{"formula": "gaseous NbCl4(OiPr)", "case": "name: tetrachloro(isopropoxo)niobium", "xc": "binary-encounter-Bethe (BEB) theory on G0W0 levels//ωB97X-D3(BJ)", "remark": "not checked against measurements", "total electron-impact ionization cross section at 100 eV [Å²]": 27.3, "total electron-impact ionization cross section at 200 eV [Å²]": 21.5, "total electron-impact ionization cross section at 500 eV [Å²]": 12.5, "total electron-impact ionization cross section at 1000 eV [Å²]": 7.54}
{"formula": "gaseous InH2F", "case": "name: fluorodihydridoindium", "xc": "binary-encounter-Bethe (BEB) theory on G0W0 levels//ωB97X-D3(BJ)", "remark": "not checked against measurements", "total electron-impact ionization cross section at 100 eV [Å²]": 6.15, "total electron-impact ionization cross section at 200 eV [Å²]": 5.41, "total electron-impact ionization cross section at 500 eV [Å²]": 3.51, "total electron-impact ionization cross section at 1000 eV [Å²]": 2.22}
{"formula": "gaseous ZnCl2(NMe3)", "case": "name: dichloro(trimethylamine)zinc", "xc": "binary-encounter-Bethe (BEB) theory on G0W0 levels//ωB97X-D3(BJ)", "remark": "not checked against measurements", "total electron-impact ionization cross section at 100 eV [Å²]": 19.7, "total electron-impact ionization cross section at 200 eV [Å²]": 16.1, "total electron-impact ionization cross section at 500 eV [Å²]": 9.90, "total electron-impact ionization cross section at 1000 eV [Å²]": 6.16}
{"formula": "gaseous InEtCl2", "case": "name: dichloro(ethyl)indium", "xc": "binary-encounter-Bethe (BEB) theory on G0W0 levels//ωB97X-D3(BJ)", "remark": "not checked against measurements", "total electron-impact ionization cross section at 100 eV [Å²]": 16.3, "total electron-impact ionization cross section at 200 eV [Å²]": 13.0, "total electron-impact ionization cross section at 500 eV [Å²]": 7.68, "total electron-impact ionization cross section at 1000 eV [Å²]": 4.68}